DFT results

At the r2SCAN+rVV10 level, triclinic C19H16FN3O (No. 2) shows a conduction-band density-of-states effective mass of 11 mₑ, a conduction-band effective DOS at 300 K of 9.7e+20 cm⁻³, an E_CB2 − E_CB1 of 0.00 eV, an effective hole mass for density of states calculations of 15 mₑ, a Nv at 300 K of 1.5e+21 cm⁻³ and an energy spacing of the two uppermost valence bands of 0.05 eV.
According to r2SCAN+rVV10, triclinic C7H16N2O4S (No. 2) has a conduction-band density-of-states effective mass of 1.9 mₑ, a conduction-band effective DOS at 300 K of 6.5e+19 cm⁻³, an E_CB2 − E_CB1 of 0.27 eV, a mh of 4.1 mₑ, an effective hole mass for density of states calculations of 9.3 mₑ and a Nv at 300 K of 7.1e+20 cm⁻³.
At the r2SCAN+U level, monoclinic MgMn2Si4O12 (No. 5) shows a conduction-band density-of-states effective mass of 2.0 mₑ, a conduction-band effective DOS at 300 K of 7.3e+19 cm⁻³, a separation between the lowest conduction band and the next one of the same spin of 2.27 eV, an energy separation to the opposite-spin conduction band minimum of 0.33 eV, a mh of 4.3 mₑ and an effective hole mass for density of states calculations of 3.8 mₑ.
At the r²SCAN level, orthorhombic CsRbGa2As2O7 (No. 44) shows a conduction-band density-of-states effective mass of 1.9 mₑ, a conduction-band effective DOS at 300 K of 6.6e+19 cm⁻³, an E_CB2 − E_CB1 of 0.80 eV, a mh of 3.0 mₑ, an effective hole mass for density of states calculations of 8.6 mₑ and a Nv at 300 K of 6.4e+20 cm⁻³.
At the r2SCAN+rVV10 level, Ca2AsAt (R-3m) shows a conduction-band density-of-states effective mass of 1.2 mₑ, a conduction-band effective DOS at 300 K of 3.1e+19 cm⁻³, an E_CB2 − E_CB1 of 1.01 eV, a mh of 1.5 mₑ, an effective hole mass for density of states calculations of 2.2 mₑ and a Nv at 300 K of 8.2e+19 cm⁻³.
At the r²SCAN level, orthorhombic Ag8TiSe6 (No. 31) shows a conduction-band density-of-states effective mass of 0.27 mₑ, a conduction-band effective DOS at 300 K of 3.4e+18 cm⁻³, an E_CB2 − E_CB1 of 0.46 eV, a mh of 1.0 mₑ, an effective hole mass for density of states calculations of 3.8 mₑ and a Nv at 300 K of 1.8e+20 cm⁻³.
At the r2SCAN+rVV10 level, Ba2MgPuS5 (Cmc21) shows a conduction-band density-of-states effective mass of 7.2 mₑ, a conduction-band effective DOS at 300 K of 4.8e+20 cm⁻³, a separation between the lowest conduction band and the next one of the same spin of 0.00 eV, an energy separation to the opposite-spin conduction band minimum of 1.33 eV, a mh of 2.4 mₑ and an effective hole mass for density of states calculations of 1.8 mₑ.
According to r²SCAN, orthorhombic Er3O2F5 (No. 62) has a conduction-band density-of-states effective mass of 0.55 mₑ, a conduction-band effective DOS at 300 K of 1e+19 cm⁻³, an E_CB2 − E_CB1 of 0.30 eV, a mh of 2.4 mₑ, an effective hole mass for density of states calculations of 6.2 mₑ and a Nv at 300 K of 3.9e+20 cm⁻³.
At the r²SCAN level, tetragonal CeHgV2O8 (No. 119) shows a conduction-band density-of-states effective mass of 46 mₑ, a conduction-band effective DOS at 300 K of 7.9e+21 cm⁻³, an E_CB2 − E_CB1 of 0.00 eV, a mh of 6.5 mₑ, an effective hole mass for density of states calculations of 16 mₑ and a Nv at 300 K of 1.6e+21 cm⁻³.
According to r²SCAN, defect stannite zinc thiogallate has a conduction-band density-of-states effective mass of 0.24 mₑ, a conduction-band effective DOS at 300 K of 2.9e+18 cm⁻³, an E_CB2 − E_CB1 of 0.85 eV, a mh of 0.81 mₑ, an effective hole mass for density of states calculations of 2.5 mₑ and a Nv at 300 K of 9.9e+19 cm⁻³.
At the r2SCAN+rVV10 level, trigonal Cs2RbBi2Cl9 (No. 150) shows a conduction-band density-of-states effective mass of 0.83 mₑ, a conduction-band effective DOS at 300 K of 1.9e+19 cm⁻³, an E_CB2 − E_CB1 of 0.10 eV, a mh of 1.5 mₑ, an effective hole mass for density of states calculations of 3.1 mₑ and a Nv at 300 K of 1.3e+20 cm⁻³.
According to r2SCAN+U, rhombohedral CeInGa2I6 (No. 146) has a conduction-band density-of-states effective mass of 23 mₑ, a conduction-band effective DOS at 300 K of 2.8e+21 cm⁻³, a separation between the lowest conduction band and the next one of the same spin of 0.00 eV, an energy separation to the opposite-spin conduction band minimum of 0.88 eV, a mh of 0.81 mₑ and an effective hole mass for density of states calculations of 0.70 mₑ.
At the r²SCAN level, rhombohedral Y3RhO6 (No. 148) shows a conduction-band density-of-states effective mass of 7.9 mₑ, a conduction-band effective DOS at 300 K of 5.6e+20 cm⁻³, an E_CB2 − E_CB1 of 0.00 eV, a mh of 6.3 mₑ, an effective hole mass for density of states calculations of 11 mₑ and a Nv at 300 K of 9.8e+20 cm⁻³.
According to r2SCAN+U, triclinic NH4Fe(HAsO4)2 (No. 2) has a conduction-band density-of-states effective mass of 24 mₑ, a conduction-band effective DOS at 300 K of 2.9e+21 cm⁻³, a separation between the lowest conduction band and the next one of the same spin of 0.00 eV, a mh of 32 mₑ, an effective hole mass for density of states calculations of 14 mₑ and a Nv at 300 K of 1.3e+21 cm⁻³.
According to r2SCAN+rVV10, TlCu2SnCl8 (P-1) has a conduction-band density-of-states effective mass of 13 mₑ, a conduction-band effective DOS at 300 K of 1.2e+21 cm⁻³, a separation between the lowest conduction band and the next one of the same spin of 1.49 eV, a mh of 5.9 mₑ, an effective hole mass for density of states calculations of 5.3 mₑ and a Nv at 300 K of 3e+20 cm⁻³.
At the r²SCAN level, BaPbZn2F8 (I-4) shows a conduction-band density-of-states effective mass of 0.79 mₑ, a conduction-band effective DOS at 300 K of 1.8e+19 cm⁻³, an E_CB2 − E_CB1 of 1.21 eV, a mh of 3.8 mₑ, an effective hole mass for density of states calculations of 10 mₑ and a Nv at 300 K of 8.1e+20 cm⁻³.
At the r2SCAN+rVV10 level, trigonal EuMg2Sb2 (No. 164) shows a conduction-band density-of-states effective mass of 1.4 mₑ, a conduction-band effective DOS at 300 K of 4.1e+19 cm⁻³, a separation between the lowest conduction band and the next one of the same spin of 0.29 eV, a mh of 2.7 mₑ, an effective hole mass for density of states calculations of 3.5 mₑ and a Nv at 300 K of 1.7e+20 cm⁻³.
According to r2SCAN+rVV10, triclinic C12H20Cl2N2OPt (No. 2) has a conduction-band density-of-states effective mass of 6.6 mₑ, a conduction-band effective DOS at 300 K of 4.2e+20 cm⁻³, an E_CB2 − E_CB1 of 0.03 eV, a mh of 36 mₑ, an effective hole mass for density of states calculations of 16 mₑ and a Nv at 300 K of 1.6e+21 cm⁻³.
According to r2SCAN+U, monoclinic InMoO4 (No. 15) has a conduction-band density-of-states effective mass of 6.8 mₑ, a conduction-band effective DOS at 300 K of 4.5e+20 cm⁻³, a separation between the lowest conduction band and the next one of the same spin of 0.14 eV, a mh of 4.0 mₑ, an effective hole mass for density of states calculations of 7.3 mₑ and a Nv at 300 K of 4.9e+20 cm⁻³.
According to r²SCAN, tetragonal RbNa(SH)2 (No. 87) has a conduction-band density-of-states effective mass of 0.37 mₑ, a conduction-band effective DOS at 300 K of 5.7e+18 cm⁻³, an E_CB2 − E_CB1 of 1.43 eV, a mh of 2.3 mₑ, an effective hole mass for density of states calculations of 4.0 mₑ and a Nv at 300 K of 2e+20 cm⁻³.
At the r²SCAN level, monoclinic Ba2EuRuO6 (No. 12) shows a conduction-band density-of-states effective mass of 5.9 mₑ, a conduction-band effective DOS at 300 K of 3.6e+20 cm⁻³, a separation between the lowest conduction band and the next one of the same spin of 0.83 eV, a mh of 1.8 mₑ, an effective hole mass for density of states calculations of 1.6 mₑ and a Nv at 300 K of 5.2e+19 cm⁻³.
At the r2SCAN+rVV10 level, orthorhombic RbPbPaS4 (No. 74) shows a conduction-band density-of-states effective mass of 10 mₑ, a conduction-band effective DOS at 300 K of 8.3e+20 cm⁻³, an E_CB2 − E_CB1 of 0.00 eV, a mh of 0.68 mₑ, an effective hole mass for density of states calculations of 0.67 mₑ and a Nv at 300 K of 1.4e+19 cm⁻³.
At the r²SCAN level, monoclinic Li4CuOsO6 (No. 5) shows a conduction-band density-of-states effective mass of 1.7 mₑ, a conduction-band effective DOS at 300 K of 5.7e+19 cm⁻³, a separation between the lowest conduction band and the next one of the same spin of 0.17 eV, an energy separation to the opposite-spin conduction band minimum of 0.60 eV, a mh of 5.4 mₑ and an effective hole mass for density of states calculations of 4.8 mₑ.
According to r²SCAN, monazite praseodymium phosphate has a conduction-band density-of-states effective mass of 2.0 mₑ, a conduction-band effective DOS at 300 K of 7.3e+19 cm⁻³, an E_CB2 − E_CB1 of 0.00 eV, a mh of 4.5 mₑ, an effective hole mass for density of states calculations of 4.7 mₑ and a Nv at 300 K of 2.6e+20 cm⁻³.
According to r2SCAN+rVV10, AgMgBr3 (P-31m) has a conduction-band density-of-states effective mass of 0.34 mₑ, a conduction-band effective DOS at 300 K of 4.9e+18 cm⁻³, an E_CB2 − E_CB1 of 1.33 eV, a mh of 1.7 mₑ, an effective hole mass for density of states calculations of 4.3 mₑ and a Nv at 300 K of 2.3e+20 cm⁻³.
At the r2SCAN+rVV10 level, trigonal RbPbAsCl6 (No. 149) shows a conduction-band density-of-states effective mass of 0.91 mₑ, a conduction-band effective DOS at 300 K of 2.2e+19 cm⁻³, an E_CB2 − E_CB1 of 0.46 eV, a mh of 5.3 mₑ, an effective hole mass for density of states calculations of 4.4 mₑ and a Nv at 300 K of 2.3e+20 cm⁻³.
According to r²SCAN, Ca2ScSbO6 (P21/m) has a conduction-band density-of-states effective mass of 0.56 mₑ, a conduction-band effective DOS at 300 K of 1e+19 cm⁻³, an E_CB2 − E_CB1 of 1.62 eV, a mh of 1.5 mₑ, an effective hole mass for density of states calculations of 3.9 mₑ and a Nv at 300 K of 2e+20 cm⁻³.
According to r2SCAN+rVV10, triclinic C18H15Cl2N3O2 (No. 2) has a conduction-band density-of-states effective mass of 7.7 mₑ, a conduction-band effective DOS at 300 K of 5.4e+20 cm⁻³, an E_CB2 − E_CB1 of 0.00 eV, a mh of 18 mₑ, an effective hole mass for density of states calculations of 11 mₑ and a Nv at 300 K of 9.1e+20 cm⁻³.
According to r²SCAN, monoclinic Nb12WO33 has a conduction-band density-of-states effective mass of 1.1 mₑ, a conduction-band effective DOS at 300 K of 2.9e+19 cm⁻³, an E_CB2 − E_CB1 of 0.13 eV, a mh of 7.8 mₑ, an effective hole mass for density of states calculations of 7.2 mₑ and a Nv at 300 K of 4.9e+20 cm⁻³.
According to r²SCAN, CaPbLa2O6 (R3) has a conduction-band density-of-states effective mass of 0.85 mₑ, a conduction-band effective DOS at 300 K of 2e+19 cm⁻³, an E_CB2 − E_CB1 of 2.32 eV, a mh of 2.3 mₑ, an effective hole mass for density of states calculations of 4.8 mₑ and a Nv at 300 K of 2.6e+20 cm⁻³.
According to r2SCAN+U, trigonal Na2V3O7 (No. 147) has a conduction-band density-of-states effective mass of 4.2 mₑ, a conduction-band effective DOS at 300 K of 2.1e+20 cm⁻³, a separation between the lowest conduction band and the next one of the same spin of 0.00 eV, an energy separation to the opposite-spin conduction band minimum of 0.35 eV, an effective hole mass for density of states calculations of 16 mₑ and a Nv at 300 K of 1.7e+21 cm⁻³.
According to r2SCAN+rVV10, rhombohedral Rb4Ce3PuSe8 (No. 166) has a conduction-band density-of-states effective mass of 9.1 mₑ, a conduction-band effective DOS at 300 K of 6.8e+20 cm⁻³, a separation between the lowest conduction band and the next one of the same spin of 0.00 eV, an energy separation to the opposite-spin conduction band minimum of 0.63 eV, an effective hole mass for density of states calculations of 22 mₑ and a Nv at 300 K of 2.6e+21 cm⁻³.